DFT results

[r2SCAN+rVV10] InSiPS (P6_3mc): volume = 23.1 Å³ per atom